Computed values

O-precovered Ru(0001) (0.25 ML, hcp sites, 2×2), surface Ru atom (bonded to O and 9 Ru, and to Mo of the adsorbate; 1.1 Å below the adsorbate-free surface's top heavy atom) beside reacted MoOCl4 (split into Cl3MoO (on O and Ru) and Cl (on Ru)), 0.99 nm⁻² coverage; PBEsol ΔSCF on r2SCAN+rVV10 geometries (remark: its lab check passed, but had no case like this; other products may be lower); Ru 3d5/2 core-level binding energy relative to EF (calibrated against one experimental peak): 280.03 eV; binding energy offset of the ruthenium 3d5/2 photoemission peak from the substrate's own peak: 0.03 eV